With r²SCAN, we obtain for Si-site P-doped Si3Ge (P-4m2, P/(P+Si) = 2.08%, N_P = 7.5×10²⁰ cm⁻³) (ordered alloy, periodic array of neutral dopants, site beside 4 Si, at the undoped r2SCAN lattice, site symmetry -42m) (remark: not checked against measurements; another form is close in energy, and other methods may prefer it) a mean nearest-neighbor distance of P of 2.351 Å, a displacement of P from the lattice site of 0.00 Å and a mean nearest-neighbor distance of the replaced atom in the undoped host of 2.362 Å.
Calculations on zinc-blende SiC (3C, F-43m) containing 4.5×10²⁰ P atoms/cm³ in place of 0.926% of the Si atoms (ordered array of charge-neutral dopants, undoped r2SCAN cell parameters, dopant point group -43m) with r²SCAN (remark: not checked against measurements) yield a mean nearest-neighbor distance of P of 1.823 Å, a displacement of P from the lattice site of 0.00 Å and a mean nearest-neighbor distance of the replaced atom in the undoped host of 1.887 Å.
Calculations on Si-site P-doped Si3Ge (P-4m2, P/(P+Si) = 0.694%, N_P = 2.5×10²⁰ cm⁻³) (ordered alloy, periodic array of neutral dopants, site beside 4 Si, at the undoped r2SCAN lattice, site symmetry -42m) with r²SCAN (remark: not checked against measurements; another form is close in energy, and other methods may prefer it) yield a mean nearest-neighbor distance of P of 2.352 Å, a displacement of P from the lattice site of 0.00 Å and a mean nearest-neighbor distance of the replaced atom in the undoped host of 2.362 Å.
With r²SCAN, we obtain for InAs (F-43m) with a substitutional phosphorus concentration of 1.1×10²¹ cm⁻³ (6.25% of the arsenic sublattice) (uncharged dopants in a regular array, lattice held at its r2SCAN+rVV10 size and shape before doping, -43m symmetry at the dopant) (remark: not checked against measurements) a mean nearest-neighbor distance of P of 2.574 Å, a displacement of P from the lattice site of 0.00 Å and a mean nearest-neighbor distance of the replaced atom in the undoped host of 2.634 Å.